DD-PBE0 run on interstitial H in amorphous InGaZnO4 (cooled at 270 K/ps), 168-atom sample no. 4, Fermi level at the conduction band minimum, against ½H2 (remark: a learned potential made the glass; not checked against measurements; includes a lasting rearrangement of the glass) finished: formation energy at the most stable site (charge -1, as a hydroxyl beside two trapped electrons) = -1.05 eV